Computed values

r2SCAN+rVV10 gives the reaction Si-N + CH3OH → Si-OCH3 + H-N of one molecule with one Si-N bond in amorphous Si36N22C28H54 (SiCN:H, [H] = 39 at.%) (at one 1.77 Å bond picked as typical, with the attacked Si bonded to 1 N and 3 C, and the leaving N to 3 Si at angles of 113° and 119° to the bond, in the product) (remark: the glass is a bond-switching model) an internuclear distance r between the attacked silicon and the leaving nitrogen of 3.38 Å, a Si–O distance (attacked atom to the molecule's O) of 1.67 Å, an O–H distance (O from the molecule, H the transferred atom) of 1.62 Å and a distance d(N–H) between the leaving and transferred atoms of 1.03 Å.

r2SCAN+rVV10 gives the reaction Si-N + H2 → Si-H + H-N of one molecule with one Si-N bond in SiN:H (amorphous, H content 20 at.%, model Si44N62H26) (at one 1.78 Å bond picked for a low product, with the attacked Si bonded to 4 N, and the leaving N to 3 Si at angles of 124° and 124° to the bond, with the molecule beside it, before it reacts) (remark: the glass is a bond-switching model) an internuclear distance r between the attacked silicon and the leaving nitrogen of 1.78 Å, a distance of the molecule's attacking hydrogen atom from the attacked silicon atom of 3.57 Å, a H···H distance (attacking atom of the molecule to transferred atom) of 0.75 Å and a distance d(N–H) between the leaving and transferred atoms of 3.59 Å.

r2SCAN+rVV10 predicts that the reaction Si-N + H2O → Si-OH + H-N of one molecule with one Si-N bond in non-crystalline Si2N2O (pre-reaction complex at one 1.88 Å bond chosen for its low TS energy, attacked Si coordinated by 4 N, leaving N by 3 Si at 89° and 156° to that bond) (remark: a learned potential made the glass) has an internuclear distance r between the attacked silicon and the leaving nitrogen of 1.93 Å, a Si–O distance (attacked atom to the molecule's O) of 1.78 Å, an O–H distance (O from the molecule, H the transferred atom) of 0.98 Å and a distance d(N–H) between the leaving and transferred atoms of 2.47 Å.